Crystal  Space group  System  Theory  Remark  Result
amorphous SiO2 on an amorphous InGaZnO4 substrate  -  added Cl atom (bonded to 1 Zn at 2.43 Å and 2 In at 2.72 to 2.75 Å; 2.5 Å into the amorphous InGaZnO4 from the interface) at an O vacancy with added Cl (charge +1; 2.5 Å into the amorphous InGaZnO4 from the interface) in a stack  HSE06 hybrid DFT  one small model of the interface; includes a wider rearrangement of the stack  ground-state intrinsic atomic orbital (IAO) charge on the chlorine atom -0.30 e
zinc monoxide  -  rhenium incorporated on the zinc sublattice (Re_Zn), total magnetic moment 1 μB for q = +4 and 2 μB for q = +3  r2SCAN meta-GGA  an unsure charge correction; one charge would lose its carrier to a band  mass-weighted displacement ΔQ between charge states +4 and +3 2.92 amu^½ Å; peak atomic displacement for the +4/+3 charge-state pair 0.22 Å
amorphous In-Ga-Zn-O (In:Ga:Zn = 3:1:1)  -  Zn atom (bonded to 4 O; 2.29 Å from the defect) at an O vacancy (charge 0; the missing O was bonded to 2 In and 2 Zn; nearest metals Zn at 1.5 Å, In at 1.9 Å, In at 2.3 Å, Zn at 2.3 Å and Zn at 3.5 Å)  r2SCAN meta-GGA  not checked against measurements; a learned potential made the glass; it may ionize in a larger cell; with the core hole its sign may differ  initial-state Zn 1s core-level binding energy shift relative to the Zn average in the defect-free film 0.27 eV; ΔEB(Zn 1s, initial state) with respect to the same site in the defect-free cell -0.06 eV
dissociation of adsorbed N2H4 into 2 adsorbed NH2 on Mo(321) at an acac precoverage of 1.8 nm⁻²  -  1.67 nm² cell, acac: acetylacetonate  optB88-vdW//rev-vdW-DF2  the same calculation in rev-vdW-DF2 missed its lab check on clean surfaces' barriers; the layer has a lower arrangement that the search missed  activation energy (Ea) relative to the adsorbed reactant state 0.11 eV; reverse barrier height, Eb,rev, from products at infinite separation on the surface 3.63 eV
a Si dangling bond (backed by two C and one O) near the interface of SiO2 on 3C-SiC(001)  -  0.8 Å into the 3C-SiC from interface 1, total charge 0, reaction: Si• + H2 → Si-H + H  HISS  one path at one site in one model; may include a change elsewhere in the stack; the reactants have a lower arrangement; the products have a lower arrangement; the same calculation in HSE06 missed its lab check  ΔE_rxn 0.57 eV
anatase (titanium(IV) oxide)  -  nitrogen–nitrogen defect pair (N_O–N_O), charge +2, Ci but nearly C2h symmetry, local vibrational mode: the only one, mainly a stretch of N-N  r2SCAN meta-GGA  -  fractional contribution of one of the defect's two nitrogen atoms to the kinetic energy of the mode 0.50; fraction of the mode's kinetic energy on the other of the two defect N atoms 0.50; tilt of the oscillation direction away from the c-axis for the other N atom of the defect complex 44 deg
bare Cu2O(111) surface  -  Cl atom (in Cl3Si; bonded to Si; one of 2 alike) of reacted SiCl4 (split into Cl3Si (on Cu and O) and Cl (on Cu)), θ = 0.81 nm⁻²  PBEsol ΔSCF on r2SCAN+rVV10 geometries  not checked against measurements; another termination may be more stable; the surface is metastable, as it has a lower form; includes a rearrangement of the slab; other products may be lower; less sure, as electrons probably drifted into a level that the hole pulls down  Cl 2p3/2 binding energy shift relative to Cl bonded to Si in gas-phase SiCl4 -1.21 eV
low quartz (silicon(IV) oxide)  -  hydrogen–phosphorus defect pair (H_i–P_Si), total magnetic moment 0 μB for q = 0 and 1 μB for q = -1  HISS  one charge is never the lowest (negative U); this method missed its lab check  acceptor ionization energy (-1/0) 8.23 eV; (-1/0) level's depth below the conduction band minimum 0.74 eV
short-circuited Rh(111)/Hf0.5Zr0.5O2(111)/Rh(111) capacitor with the film in the ferroelectric Pca2_1 phase  -  6 cation planes thick, ordered alloy, fcc Rh strained to fit the film, abrupt single-domain model, polarization counted from cubic fluorite, with 1/2 O removed for each outermost cation at its top interface, polarized away from the top interface  PBEsol on r2SCAN+rVV10 geometries  not checked against measurements  out-of-plane E-field in the film (negative if depolarizing) 2.2 MV/cm
reaction of HF with SiF3–Ge(SiH3)3 (model compound for SiGe) that cleaves the Si–Ge linkage in aqueous solution  -  microsolvated by 3 extra waters, 1 mol/L etchant, associative route, not the most favorable path found  LC-ωPBE-D3(BJ)/SMD//B3LYP-D4  this method missed its lab check; ωB97M-V's barriers for Ge and SiGe are far above those from measured etch rates  Δ‡G at 25 °C (greatest increase from the reactants or any preceding local minimum) 92.7 kJ mol⁻¹
tungsten(IV) sulfide  P6_3/mmc  2H, uniaxial tensile stress along [2-1-10]  r2SCAN+rVV10  -  tensile modulus at low strain 242 GPa
Al2O3(0001) (α phase, clean surface)  -  C atom (bonded to H and C, and to Al of the surface) of intact adsorbed C2H2, θ = 0.73 nm⁻²  r2SCAN ΔSCF on r2SCAN+rVV10 geometries  not checked against measurements  C 1s binding energy shift relative to the C atom bonded to H and C in gas-phase C2H2 -3.41 eV; initial-state term of the C 1s core-level binding-energy shift relative to C with H and C neighbours in gaseous C2H2 -1.46 eV; C 1s CLS final-state component relative to gas-phase C2H2 C bound to H and C -1.95 eV
alpha-cobalt metal  -  defect pair of a cobalt vacancy and substitutional vanadium, in the lowest-energy configuration along its migration path  RPBE  a rival form or path lies close; this method missed its lab check  V_rel -1.9 Å^3
CH3NCH2 adsorbed on Al-terminated Al3Ti(110) precovered with 8.6 C per nm²  -  1.4 nm² cell  RPBE//rev-vdW-DF2  the same calculation in rev-vdW-DF2 missed its lab check on clean surfaces; the surface itself rearranges; the layer rearranges into a lower form than its reference; the layer has a lower arrangement that the search missed; may include a further rebuilding of the surface  adsorption energy E_ads (negative = bound) -2.04 eV
amorphous In-Ga-Zn-O (In:Ga:Zn = 1:1:2)  -  O atom (bonded to 2 In and 2 Zn; 3.92 Å from the defect) at an O vacancy with one H 3.1 Å away (charge -1; as H on metal; the missing O was bonded to 2 Ga and 1 Zn; the metals nearest to the vacant site are In at 1.8 Å, Zn at 2.1 Å, Ga at 2.7 Å, In at 3.0 Å and Ga at 3.1 Å)  r2SCAN meta-GGA  not checked against measurements; a learned potential made the glass; it may ionize in a larger cell; metals trap two of the electrons, and in HSE06 such forms are almost never as stable as charge +1; without the cell's charged background, about 0.2 eV higher per unit of positive charge; with the core hole its sign may differ  initial-state O 1s core-level binding energy shift relative to the O average in the defect-free film -0.29 eV; ΔEB(O 1s, initial state) with respect to the same site in the defect-free cell -0.42 eV
amorphous In-Ga-Zn-O (In:Ga:Zn = 2:3:1)  -  Ga atom (bonded to 4 O; to 5 O without the defect; 3.01 Å from the defect) at interstitial H (charge -1; as H on metal; nearest metals Ga at 1.9 Å, In at 1.9 Å, Ga at 3.0 Å, Ga at 3.2 Å and Ga at 3.3 Å)  r2SCAN meta-GGA  such values missed their lab check; a learned potential made the glass; usually not the lowest form at this charge  C_Q(⁷¹Ga) -7.6 MHz; ηQ 0.82